Calculated properties

According to DFT (r2SCAN), Hg3ZnSe4 (Amm2) (+0.5% biaxial strain in the (100) plane) has a d_max from Hg to its first coordination shell of 2.694 Å and an ε⊥ (normal to the (100) plane) of -0.498 %.

At the hybrid DFT (HSE06) level, monoclinic Cd₂HgS₂Te (Cm) (pressure: 3 GPa) shows a d_max from Hg to its first coordination shell of 2.765 Å and a (V − V0)/V0 of -5.047 %.